formula	symmetry	system	theory	result
Ag₂GeP₆Si₂Sn	P1, triclinic	P1 order with 71% unlike pairs	r²SCAN-L	electronic DOS in a window of about ±0.4 eV centered on the Fermi energy 0.104 states/eV per atom
RuPt4Ni3Si4	Pm	-	DFT (r2SCAN)	electronic DOS in a window of about ±0.4 eV centered on the Fermi energy 0.310 states/eV per atom
Co₄GePd₄Si₃	I4mm, tetragonal	-	DFT (r2SCAN)	electronic DOS in a window of about ±0.4 eV centered on the Fermi energy 0.848 states/eV per atom; G_VRH 65.69 GPa; polycrystalline Young's modulus (Hill) 177.3 GPa; elastic stiffness coefficient c11 305.8 GPa; elastic stiffness coefficient c12 92.39 GPa; elastic stiffness coefficient c13 169.3 GPa
Co₄NbTi	F4̄3m, cubic	-	DFT (r2SCAN)	electronic DOS in a window of about ±0.4 eV centered on the Fermi energy 1.205 states/eV per atom; spin polarisation near the Fermi level 4.58 %; maximum site-projected spin moment 1.450 Bohr magnetons
GePb₆Si₅	P3m1, trigonal	-	hybrid DFT (HSE06)	electronic DOS in a window of about ±0.4 eV centered on the Fermi energy 0.214 states/eV per atom
titanium disulfide	Pa3̄, cubic	-	rev-vdW-DF2	electronic DOS in a window of about ±0.4 eV centered on the Fermi energy 0.694 states/eV per atom; G_VRH 38.62 GPa; polycrystalline Young's modulus (Hill) 103.5 GPa; E − E_1T 291.3 meV atom⁻¹; Poisson's ratio (Hill) 0.340; longitudinal wave velocity of the polycrystalline aggregate 6.763 km s⁻¹
IrSn	R3̄m, rhombohedral	-	hybrid DFT (HSE06)	electronic DOS in a window of about ±0.4 eV centered on the Fermi energy 0.382 states/eV per atom
BSnTaZr	P3m1, trigonal	on the lattice of ZrTaCSn	DFT (r2SCAN)	electronic DOS in a window of about ±0.4 eV centered on the Fermi energy 0.360 states/eV per atom
MnPd₇	R3̄m, rhombohedral	-	DFT (PBEsol)	electronic DOS in a window of about ±0.4 eV centered on the Fermi energy 1.262 states/eV per atom; G_VRH 63.07 GPa; polycrystalline Young's modulus (Hill) 170.7 GPa; elastic stiffness coefficient c11 293.7 GPa; elastic stiffness coefficient c12 153.3 GPa; elastic stiffness coefficient c13 134.6 GPa
Hf₂Ni₂P₄Pd₂Ti	Pm, monoclinic	at 8 GPa	SG4	electronic DOS in a window of about ±0.4 eV centered on the Fermi energy 0.319 states/eV per atom
Mg₂O₈Ru₃	C2/m, monoclinic	-	r²SCAN+D3(BJ)-ATM	electronic DOS in a window of about ±0.4 eV centered on the Fermi energy 0.315 states/eV per atom; spin polarisation near the Fermi level -67.72 %; maximum site-projected spin moment 1.272 Bohr magnetons
Sn2Re2S3Te5	P3m1	-	rVV10	electronic DOS in a window of about ±0.4 eV centered on the Fermi energy 0.720 states/eV per atom